First-principles data

At the DFT-PBE level, Mn2AlBi (space group Pmn21, no. 31) shows a ΔEf of 0.2 eV atom⁻¹.

At the DFT-r2SCAN level, a sheet of cobalt(II) bromide shows an average two-dimensional elastic modulus E2D of 37.12 N/m and a highest spin magnetic moment among all atomic sites of 2.591 μB.

According to DFT-r2SCAN, Mg3Si2GeN6 (space group P31m, no. 157) has a cell parameter a of 5.411 Å, a c of 5.281 Å, a mass per unit volume of 3.544 g/cc and a mean nearest-neighbour (NN) spacing of 1.797 Å.

At the DFT-PBEsol level, SiSn (space group P3m1, no. 156) shows a mass per unit volume of 4.562 g/cc, a mean nearest-neighbour (NN) spacing of 2.511 Å, a cell parameter a of 4.203 Å, a c of 13.97 Å and an average of the 4 shortest interatomic distances from the Sn site of 2.670 Å.

According to PBE+D3, GeBi2I2 (space group R-3m, no. 166) (biaxially strained by +2.4% in the (0001) plane) has a calculated band gap Eg of 0.0 eV.

At the DFT-r2SCAN level, Nb3W2Mo2 (space group Fmm2) (+0.75% biaxial strain in the (001) plane) shows a cell parameter a of 3.227 Å, a lattice parameter b of 4.574 Å, a c of 31.81 Å, a mass per unit volume of 11.86 g/cc, a mean nearest-neighbour (NN) spacing of 2.743 Å and a d_min(Nb–first shell) of 2.772 Å.

At the PBE+D3 level, InGaS2 (space group R3m, no. 160) shows a volume of 24 A^3/atom.

According to DFT-r2SCAN, sodium chromite (space group C2/m, no. 12) (under uniaxial strain of +3% in the [001] direction) has a magnetic moment of 0.0 Bohr magnetons per atom.